compound  space group  functional  result
Pt₂AuIn  Pmmm  r2SCAN meta-GGA  reflectivity at 450 nm 53 %; reflectivity at 550 nm 54 %; reflectivity at 633 nm 57 %; reflectivity at 650 nm 59 %
C2H6P2S6  P21/c  r2SCAN+rVV10  C 2p electron count per atom (filled states) 3.4; carbon 2p band centre (filled states only, valence band top at zero) -5.29 eV; H 1s electron count per atom (filled states) 0.7; hydrogen 1s band centre (filled states only, valence band top at zero) -5.94 eV; P 3p electron count per atom (filled states) 2.8; S 3p electron count per atom (filled states) 4.4